Computed values

Q: What does SG4 give for ZrIrPt2 [P4/mmm]?
A: The density of states within about 0.4 eV of the Fermi energy is 0.536 states/eV per atom.

Task: estimate the DFT-PBEsol result for zirconium monotelluride (ZrTe) [P-6m2].
Answer: density of states within about 0.4 eV of the Fermi energy 0.250 states/eV per atom

Task: estimate the BEEF-vdW result for Pu4Bi3Sb [Pm-3m].
Answer: density of states within about 0.4 eV of the Fermi energy 3.346 states/eV per atom, spin polarization around the Fermi energy 88.23 %, largest local spin magnetic moment μ_spin 5.206 μ_B and ΔH_mix relative to PuBi (Fm-3m) and PuSb (Fm-3m) 5.751 meV/atom

Q: What does rMS-RPBEl give for Ca2Ir3NiGe4 [C222]?
A: The density of states within about 0.4 eV of the Fermi energy is 0.535 states/eV per atom.

Q: What does DFT (LDA) give for TaMoRu5Co [I4mm]?
A: The density of states within about 0.4 eV of the Fermi energy is 1.038 states/eV per atom.

Task: estimate the DFT-HSE06 result for Ta substituting for Zr (Ta(Zr)) in HfZr2B6 [P6/mmm] (substitution level 1/12).
Answer: density of states within about 0.4 eV of the Fermi energy 0.101 states/eV per atom

Q: What does DFT-r2SCAN give for a neutral Mo vacancy in Mo4Cr [I4/m] (25-atom cell)?
A: The density of states within about 0.4 eV of the Fermi energy is 0.665 states/eV per atom.

Q: What does DFT-r2SCAN give for Ti3AuC [Cmcm]?
A: The density of states within about 0.4 eV of the Fermi energy is 0.700 states/eV per atom.

Task: estimate the DFT (LDA) result for TaMn2Ge [P4/mmm].
Answer: density of states within about 0.4 eV of the Fermi energy 0.932 states/eV per atom, spin polarization around the Fermi energy -33.20 % and largest local spin magnetic moment μ_spin 0.459 μ_B

Q: What does r2SCAN+SOC give for Ta2Mo3 [I4/mmm]?
A: The density of states within about 0.4 eV of the Fermi energy is 0.542 states/eV per atom.

Task: estimate the HSE12s result for Si8CGe7 [Cm].
Answer: density of states within about 0.4 eV of the Fermi energy 0.031 states/eV per atom

Q: What does HSE12s give for Cu substituting for Rh (Cu(Rh)) (next to 4 Rh, 8 Ti and 2 V) in Ti6VRh5 [C2/m] (substitution level 1/15)?
A: The density of states within about 0.4 eV of the Fermi energy is 0.503 states/eV per atom.